When the reaction O-Sn(OMe)3* + NH3 → O-Sn(NH2)(OMe)2* + MeOH (co-reactant's ligand exchange; following O-H* + Sn(OMe)4 → O-Sn(OMe)3* + MeOH; the grafted Sn is bonded to one O and one OH of the surface) on hydroxylated α-cristobalite SiO2(101) (single silanols, 4.9 OH/nm²) (periodic cell with a 1.63 nm² cross section) is calculated with HSE06-D3(BJ)//r²SCAN+rVV10 with a ωB97M-V cluster correction (remark: not checked against measurements), the reactant adsorption energy (negative if bound) is -1.11 eV, the reaction energy with reactants and products at infinite separation is 0.44 eV, the ΔE (separated reactants → adsorbed products, before desorption) is -0.45 eV and the desorption energy E_des of the gaseous product is 0.89 eV.
When the etch step (*Si)(*SiF)SiF2 + HCl(g) → (*Si)SiClF2 + *SiHF (HCl breaking the Si-Si chain bond; once the site has reacted with 1 F2) on fluorine-terminated silicon (110) with one Si-F bond per top-layer atom (periodic slab with a lateral area of 1.25 nm²) is calculated with rev-vdW-DF2//r²SCAN+rVV10 (remark: not checked against measurements), the reactant adsorption energy (negative if bound) is -0.23 eV and the energy change on forming the product from the separated reactants is -0.27 eV.
When the reaction Si3H8(g) + H* → Si2H5* + SiH4(g) (exchange with a surface group; the molecule's Si atom gives one of its own H atoms to the leaving group, and takes the surface's) at a surface Ge atom on H-covered Ge(001)-2×1 (2.56 nm² cell) is calculated with ωB97M-V//r²SCAN+rVV10 with a CCSD(T) cluster correction (remark: not checked against measurements), the adsorption energy before reaction (negative if bound) is -0.61 eV, the energy of the separated products relative to the separated reactants is -0.64 eV, the reaction energy ΔE, separated reactants → adsorbed products (before desorption) is -0.88 eV and the E_des of the gaseous product is 0.24 eV.